{"formula": "monoclinic ZrO2", "case": "Rh_Zr, optimal growth conditions for doping, Rh at -0.32 eV and Zr at -8.68 eV on a chemical-potential scale where the pure elements are 0", "xc": "r2SCAN with HSE06 band edges", "remark": "not checked against measurements", "formation energy with Fermi level at valence band top (charge -3) [eV]": 11.75, "formation energy with Fermi level in mid gap [eV]": 1.14}
{"formula": "α-Al2O3", "sg": "R-3c", "case": "interstitial Cl, in the growth that favours it most, with chemical potentials relative to the elements of -1.2 eV for Cl", "xc": "r2SCAN with HSE06 band edges", "remark": "a lower state may be missing; not checked against measurements", "formation energy with Fermi level at valence band top (charge +2) [eV]": 5.93, "formation energy with Fermi level at valence band top (charge 0) [eV]": 11.35}
{"formula": "Cu2O", "sg": "Pn-3m", "case": "Li on Cu's site, in the growth that favours it most, with chemical potentials relative to the elements of -2.42 eV for Li and 0 eV for Cu", "xc": "r2SCAN with HSE06 band edges", "remark": "not checked against measurements", "formation energy with Fermi level at valence band top (charge 0) [eV]": 0.32, "formation energy with Fermi level in mid gap [eV]": 0.32}
{"formula": "indium antimonide InSb", "case": "Ge_In, optimal growth conditions for doping, Ge at 0 eV and In at -0.41 eV on a chemical-potential scale where the pure elements are 0", "xc": "r2SCAN+rVV10 with HSE06 band edges + a hydrogenic model with r2SCAN's band mass", "remark": "an unsure finite-size correction; not checked against measurements", "formation energy with Fermi level at valence band top (charge 0) [eV]": 0.60}